Computed values

Compound & Functional & Mo-N distance (new bond in the first product) [Å] & Mo-N Mayer bond order (new bond in the first product) & Hirshfeld charge on the Mo in the first product [e] & H-Cl distance (new bond in the second product) [Å] & H-Cl Mayer bond order (new bond in the second product) \\
\hline
gas-phase formation of Mo(NH$_{2}$)$_{4}$ and HCl from Mo(NH$_{2}$)$_{3}$Cl and NH$_{3}$ by protonolysis & ωB97X-D3(BJ) & 1.93 & 1.09 & 0.68 & 1.28 & 0.99 \\